DFT results

| Compound | Symmetry | Case | Functional | Remark | Result | experimental value |
|---|---|---|---|---|---|---|
| Lu2BaO4 | Pnma, no. 62 | - | r2SCAN+rVV10 | - | ΔE_f -3.65 eV/atom | - |
| Au2C3S3 | C2/m, no. 12 | - | DFT-r2SCAN | - | V/N 17.8 Å³/atom | - |
| Pd3S4 | Fd-3m, no. 227 | (110) surface | DFT-r2SCAN | - | surface energy γ 0.76 J/m2 | - |
| CdGe2O5 | P-1, no. 2 | - | DFT-HSE06 | - | calculated lowest direct bandgap 3.86 eV; calculated band-gap energy (incl. SOC) 3.69 eV | - |
| Mn7GaN2 | P4/mmm | - | DFT-r2SCAN | - | bulk modulus B_0 121 GPa | - |
| β-NaFeO2-type zinc germanium nitride | - | - | DD-r2SCANH with spin-orbit coupling | - | calculated bandgap 3.74 eV | band gap = 3.4 eV (photoluminescence) |
| V2MnO5 | Cmcm, no. 63 | - | r2SCAN+rVV10 | - | density ρ 4.40 g/cc; E_compound − E_competing phases 31 meV/atom; cohesive energy 5.97 eV/atom | - |
| Zn2Sn2Sb3P | C2 | interstitial H | r2SCAN+rVV10 | - | partial atomic volume of a single added H atom 21.1 Å3; change in total magnetic moment of the cell on adding one H atom 0.00 Bohr magnetons | - |
| MoYO3 | Pnma, no. 62 | (121) surface | r2SCAN+U | with the H2O split | energy of adsorption of H2O at a metal or metalloid ion site -2.30 eV; relative energy of adsorption ΔE_ad(CO) − ΔE_ad(H2O) at a surface metal or metalloid ion 1.13 eV | - |
| Ca2Ga2Se2S3 | P-3m1 | - | vdW-DF-cx | - | total magnetic moment per atom 0.00 Bohr magnetons per atom | - |
| InHf3N | Cmcm, no. 63 | - | r2SCANh | - | V/N 17.7 Å³/atom | - |
| MgGa5 | P6/mmm | (10-11) surface | r2SCAN+rVV10 | perhaps lowered by a distortion | surface energy γ 0.25 J/m2 | - |
| AlPt7Ca2P3 | I-4m2, no. 119 | (116) surface | BEEF-vdW, on RPBE's structures | - | adsorption energy ΔE_ads of CO calculated with the BEEF-vdW functional -1.301 eV | - |
| SrZr(BO3)2 | R-3 | neutral B vacancy, B-rich | DFT-r2SCAN | - | formation energy E_f 9.65 eV | - |
| Zn2Ga2O5 | R3m | interstitial Fe | r2SCAN, against HSE06's band edges | - | deepest defect energy level (above the VBM or below the CBM, whichever is closer) 1.33 eV | - |
| CdMg3Te4 | P-43m, no. 215 | H at an interstitial site (H_i) | the study of a defect (r2SCAN+rVV10, against HSE06's band edges) | - | formation energy of the defect with the Fermi level at mid-gap, under growth conditions that favour it 2.01 eV | - |